Calculated properties

Task: estimate the transition-state theory on r²SCAN+rVV10 result for the reaction pyridine → C5H4N* + H* (by C-H scission) on bare copper(111) (in-plane cell area 0.88 nm², pressure of the gas 10 Pa) (remark: this method missed its lab check on sticking probabilities).
Answer: activation energy of the reaction from the adsorbed state, from the local Arrhenius slope at 250 °C 0.90 eV, base-10 logarithm of the Arrhenius A factor for reaction from the adsorbed precursor state in s⁻¹ at 250 °C 12.6, log k (base 10, k in s⁻¹) for the surface reaction from the adsorbed state at 250 °C 3.9, log10(k_rev/s⁻¹) at 250 °C 5.2 and log10 of the reaction probability at 250 °C -4.2

Task: estimate the transition-state theory on HSE06-D3(BJ)//r²SCAN+rVV10 result for the reaction O-H* + HfCp2Me2 → O-Hf(C5H5)2Me* + CH4 (HfCp2Me2 = bis(cyclopentadienyl)dimethylhafnium) at a full inhibitor layer of acetic acid (bound by AcOH + OH* → C2H3O2* + H2O; 3.4 per nm²), less one molecule per cell, on amorphous SiO2 with 4.1 OH per nm² (1.45 nm² cell, gas at 10 Pa) (remark: not checked against measurements; one patch of a glass that a learned potential made; the slab has a lower form; with estimated vibrations).
Answer: activation energy of the reaction from the adsorbed state, from the local Arrhenius slope at 250 °C 0.69 eV, log k (base 10, k in s⁻¹) for the surface reaction from the adsorbed state at 250 °C 5.5, log10(k_rev/s⁻¹) at 250 °C -7.8 and log10 of the reaction probability at 250 °C -5.2